First-principles data

* Nb1 S2 Ti1 (No. 187): r2SCAN meta-GGA net magnetic moment μ 0.00 μ_B/atom
* defect chalcopyrite cadmium aluminum selenide (No. 82): DFT (PBE) net magnetic moment μ 0.00 μ_B/atom